DFT-r2SCAN run on Ru2Al3 [I4/mmm, tetragonal], helium in an interstitial position (He_i), most stable position, He coordination: 2 Ru finished: closest He-Ru contact = 1.79 Å, distance from He to the nearest ideal Ru lattice site = 1.51 Å